{"compound": "keatite (O2Si)", "system": "Zn atom occupying a Si lattice site (Zn_Si) (site 1 of 2), on 1 of 12 sublattice sites", "method": "PBEsol+SOC", "net spin moment of the cell [μB]": 2.001, "largest spin moment on one atom [μB]": 0.371, "largest orbital moment on one atom, in size [μB]": 0.006}
{"compound": "N4Si2Sn", "space_group": "Cc", "system": "C atom occupying a N lattice site (C_N) (site 2 of 4), on 1 of 16 sublattice sites", "method": "TASK", "net spin moment of the cell [μB]": 1, "largest spin moment on one atom [μB]": 0.432}
{"compound": "IrRhNi2", "space_group": "P4mm", "system": "Al substituting for Ni (next to 4 Ir and 8 Ni), 1 in 16", "method": "r2SCAN meta-GGA", "remark": "doubtful", "net spin moment of the cell [μB]": 11.6}
{"compound": "Li7N4V", "space_group": "P42/nmc", "system": "neutral vanadium monovacancy (v_V), simulation box of 48 atoms", "method": "DFT-LDA", "net spin moment of the cell [μB]": 5, "largest spin moment on one atom [μB]": 0.838}
{"compound": "InGaAl3P5", "space_group": "Cm", "system": "neutral P vacancy (site 4 of 5), 30-atom cell", "method": "DFT-LDA", "remark": "doubtful", "net spin moment of the cell [μB]": 0.010, "largest spin moment on one atom [μB]": 0.001}
{"compound": "scheelite-type BaO4W", "space_group": "I41/a", "system": "Hf atom occupying a W lattice site (Hf_W), on 1 of 8 sublattice sites", "method": "rVV10", "net spin moment of the cell [μB]": 2.006, "largest spin moment on one atom [μB]": 0.340}
{"compound": "GeSiO4", "space_group": "P-421m", "system": "neutral Si vacancy, 24-atom cell", "method": "r2SCAN meta-GGA", "net spin moment of the cell [μB]": 3.994, "largest spin moment on one atom [μB]": 0.571}
{"compound": "Fe2HfO9Sr3", "space_group": "P-3m1", "system": "neutral Sr monovacancy (V_Sr) (site 2 of 2), simulation box of 45 atoms", "method": "r2SCAN meta-GGA", "net spin moment of the cell [μB]": 22, "largest spin moment on one atom [μB]": 3.632}